[TASK] Y2Pd2Al in P4/mbm: density of states within about 0.4 eV of the Fermi level = 0.536 states/eV per atom
[hybrid DFT (HSE06)] elemental iron, (0001)-oriented film, approximately 8 Å thick: theoretical band gap = 0.0 eV
[PBEsol+SOC] gamma-titanium monoaluminide in P4/mmm, tetragonal, Gd_Ti defect, sublattice concentration 1/16: density of states within about 0.4 eV of the Fermi level = 0.901 states/eV per atom, net spin moment of the cell = 7.364 μB, largest spin moment on one atom = 6.867 μB, largest orbital moment on one atom, in size = 0.015 μB
[SCAN0] monoclinic distrontium silicate: theoretical widest gap near the Fermi level = 7.456 eV, theoretical gap between filled and empty levels = 7.456 eV
[ωB97X] Mg5S4Se2Sr in C2, monoclinic: theoretical band gap = 8.4 eV
[HSEsol] Mg2Pd5Pt7Sc2 in I-42m, tetragonal: theoretical band gap = 0.0 eV
[TM] C5Ta2Zr3 in C2/m, monoclinic: density of states within about 0.2 eV of the Fermi level = 0.244 states/eV per atom
[r2SCAN+SOC] (110) S3SeSnW surface in Imm2, orthorhombic, film 10.2 angstroms in thickness: work function = 5.6 eV